KH<sub>4</sub>Cl<sub>5</sub> [I4<sub>1</sub>/a, tetragonal] by r²SCAN+SOC → valence-band spin splitting 0.00 meV, valence-band spin-splitting coefficient α 0.00 eV Å, spin-orbit-induced spin splitting in the conduction band 0.00 meV, CB spin-splitting coefficient α 0.00 eV Å
Li2BaSnTe4 [I-42m] by r²SCAN+SOC → valence-band spin splitting 2 meV, valence-band spin-splitting coefficient α 0.11 eV Å, spin-orbit-induced spin splitting in the conduction band 0.00 meV
GeS<sub>2</sub>O<sub>8</sub> [C2/m, monoclinic] by r²SCAN+SOC → valence-band spin splitting 0.00 meV, valence-band spin-splitting coefficient α 0.00 eV Å, spin-orbit-induced spin splitting in the conduction band 0.00 meV, CB spin-splitting coefficient α 0.00 eV Å
Cs4ZnO3 [P21/c, No. 14] by r²SCAN+SOC → valence-band spin splitting 0.00 meV, valence-band spin-splitting coefficient α 0.00 eV Å, spin-orbit-induced spin splitting in the conduction band 0.00 meV, CB spin-splitting coefficient α 0.00 eV Å
Ag<sub>2</sub>S<sub>2</sub>O<sub>7</sub> [C2/m, monoclinic] by r²SCAN+SOC → valence-band spin splitting 0.00 meV, valence-band spin-splitting coefficient α 0.00 eV Å, spin-orbit-induced spin splitting in the conduction band 0.00 meV, CB spin-splitting coefficient α 0.00 eV Å
NbAg<sub>3</sub>Se<sub>2</sub>S<sub>2</sub> [Cmm2, orthorhombic] by r²SCAN+SOC → valence-band spin splitting 9 meV, valence-band spin-splitting coefficient α 0.17 eV Å, spin-orbit-induced spin splitting in the conduction band 0.00 meV, CB spin-splitting coefficient α 0.05 eV Å
C<sub>27</sub>H<sub>20</sub>Br<sub>2</sub>O<sub>3</sub> [P1, triclinic] by r²SCAN+SOC → valence-band spin splitting 6 meV, spin-orbit-induced spin splitting in the conduction band 0.00 meV
C<sub>9</sub>H<sub>15</sub>N<sub>3</sub>O<sub>6</sub>S [P-1, triclinic] by r²SCAN+SOC → valence-band spin splitting 0.00 meV, valence-band spin-splitting coefficient α 0.00 eV Å, spin-orbit-induced spin splitting in the conduction band 0.00 meV, CB spin-splitting coefficient α 0.00 eV Å
SrIn4Se7 [Pmn21] by r²SCAN+SOC → valence-band spin splitting 10 meV, valence-band spin-splitting coefficient α 0.20 eV Å, spin-orbit-induced spin splitting in the conduction band 0.00 meV
C<sub>15</sub>H<sub>15</sub>F<sub>2</sub>N<sub>3</sub>O<sub>4</sub>S [P-1, triclinic] by r²SCAN+SOC → valence-band spin splitting 0.00 meV, valence-band spin-splitting coefficient α 0.00 eV Å, spin-orbit-induced spin splitting in the conduction band 0.00 meV, CB spin-splitting coefficient α 0.00 eV Å
C<sub>2</sub>H<sub>14</sub>F<sub>4</sub>O<sub>5</sub>SZr [P-1, triclinic] by r²SCAN+SOC → valence-band spin splitting 0.00 meV, valence-band spin-splitting coefficient α 0.00 eV Å, spin-orbit-induced spin splitting in the conduction band 0.00 meV, CB spin-splitting coefficient α 0.00 eV Å
PtSeBr2 [P-1] by r²SCAN+SOC → valence-band spin splitting 0.00 meV, valence-band spin-splitting coefficient α 0.00 eV Å, spin-orbit-induced spin splitting in the conduction band 0.00 meV, CB spin-splitting coefficient α 0.00 eV Å